Computed values

W5Ta4 (#12) by r2SCAN → average volume per atom 16.7 Å3/atom
NbAsP (#12), +3.6% shear strain between [001] and [010] by PBEsol (remark: without LO-TO splitting) → highest optical phonon frequency at Γ 376 1/cm
LiZnSH (R-3m) by optB88-vdW → calculated min. direct gap 3.092 eV
Ag5Cu (P4/mmm) by r2SCAN → formation enthalpy 0.05 eV atom⁻¹